DFT results

crystal  space group  theory  remark  mixing enthalpy with respect to P3m1 GaAlAs2 and P3m1 BAlAs2 [meV/atom]
GaB2Al3As6  P31m  WC  doubtful: it includes the strain energy of another functional's geometry  -30.65